First-principles data

At the r²SCAN level, the N_{i}^{0} defect in CCrN2Ti2 (I4mm) (30-atom cell) (remark: not the ground state) shows a density of states within about 0.4 eV of the Fermi energy of 0.231 states/eV per atom, a spin polarization P close to the Fermi level of -22.47 %, a total magnetic moment per cell of 12.24 μ_B and a highest spin moment of any atom of 2.345 μ_B.